Calculated properties

Q: What does HSE06 on r2SCAN geometries give for a Ga atom (bonded to 5 O; 3.44 Å from the defect) at an O vacancy (charge 0; the missing O was bonded to 3 Ga; nearest metals Ga at 1.5 Å, Ga at 1.5 Å, Ga at 2.0 Å, Ga at 3.2 Å and Zn at 3.3 Å) in amorphous ternary oxide containing gallium and zinc in a mole ratio of 5 to 1 (remark: such values missed their lab check; a learned potential made the glass)?
A: The quadrupole coupling C_Q of ⁷¹Ga is 26.9 MHz.

Task: estimate the HSE06 on r2SCAN geometries result for a Ga atom (bonded to 5 O; 2.46 Å from the defect) at interstitial H (charge +1; as a hydroxyl; nearest metals Ga at 2.3 Å, Ga at 2.5 Å, Ga at 2.5 Å, Ga at 2.7 Å and Zn at 2.8 Å) in amorphous ternary oxide containing gallium and zinc in a mole ratio of 2 to 1 (remark: such values missed their lab check; a learned potential made the glass; includes a lasting rearrangement of the glass).
Answer: quadrupole coupling C_Q of ⁷¹Ga 14.4 MHz